a 2-atom Pt cluster on β-Si3N4(10-10) with 4.5 NH2 and 4.5 NH per nm², lowest form found, unreacted with the surface by r²SCAN+rVV10 (remark: this method missed its lab check; may include a change of the surface itself; a lower flat form between the capping groups may have been missed) → energy per metal atom referenced to the bulk phase of the metal 2.70 eV, average binding energy per atom of the supported cluster, free-atom reference (positive = bound) 3.41 eV
shorted parallel-plate capacitor made of (0001)-oriented WZ Al0.67Sc0.33N and (111)-oriented, titanium-terminated TiN electrodes, 8 cation planes thick, ordered alloy with zigzag chains of the rarer cation, rock-salt TiN strained to fit the film, single domain, with 1/3 O added for each outermost cation at its top interface, polarized away from the top interface by r²SCAN+rVV10 (remark: not checked against measurements; the electrode is strained by up to 5.6%; an interface reacted; carriers spilled into the film in r2SCAN+rVV10, so barriers and fields reflect a pinned band edge, not the interface) → zero-field out-of-plane polarisation of the structure at the film centre, referenced to the layered hexagonal structure 116.7 μC/cm2
alpha-Al2O3, Si replacing Al (SiAl), net spin 1 μB at charge 0 and 0 μB at charge -1, in a metastable form at charge -1 by DD-r²SCAN (remark: one charge is never the lowest (negative U)) → ΔQ in the one-dimensional configuration coordinate diagram (0/-1) 1.79 amu^½ Å, largest single-atom relaxation between charge states 0 and -1 0.18 Å
cubic diamond (C), Si-vacancy pair (SiC–VC), charge +1, spin 1/2, about C2h symmetry, nucleus: C with 4 C at 1.53 to 1.54 Å, 4.44 Å from the atom with the most spin, mean of 4 alike by PBEsol on HSE06 geometries → isotropic ¹³C hyperfine coupling constant 2.03 MHz, ¹³C anisotropic hyperfine parameter b (A∥ = a + 2b) 0.79 MHz, net unpaired spin inside the atomic Voronoi polyhedron 0.005 electrons
gaseous SbCl2Br, name: bromodichloroantimony by binary-encounter-Bethe (BEB) theory on G0W0 levels//ωB97X-D3(BJ) (remark: not checked against measurements) → incident electron energy at maximum ionization cross section 62 eV
a bilayer of PtSSe (Se-Pt-S from the bottom) on HfS2 in AbC CaB stacking, sites lettered from the bottom, anions in capitals, strained to a common lattice by HSE06-D3(BJ) on r²SCAN+rVV10 geometries (remark: not checked against measurements) → potential step (top vacuum minus bottom vacuum) -718.4 mV
CH3CH2OH(ads) → CH2CH2OH(ads) + H(ads) on Ir(111) at a PF3 precoverage of 2.9 nm⁻², 1.03 nm² cell by optB88-vdW//rev-vdW-DF2 (remark: the same calculation in rev-vdW-DF2 missed its lab check on clean surfaces' barriers; any barrier to entering the layer is left out) → energy of the activated complex relative to the reactant in the gas phase -0.19 eV
otherwise clean Si0.5Ge0.5(001)-2×1, strained to the lattice of Si (−2.0%), reaction SnH2* → SnH* + H* (decomposition of an adsorbed fragment; the group's H moves to a surface Ge atom that is bonded to its site) bridging neighbouring atoms of two dimers in one row (Si and Si), 2.36 nm² cell by rev-vdW-DF2//r²SCAN+rVV10 (remark: r2SCAN+rVV10 missed its lab check on barriers; a state with two lone dangling bonds may have a lower, spin-polarized form; one random arrangement of the alloy) → energy barrier 0.51 eV, activation energy of the reverse reaction 0.68 eV